CeO (R3m), at 6 GPa by DFT-PBEsol (remark: not the ground state) → largest spin moment on one atom 0.739 μB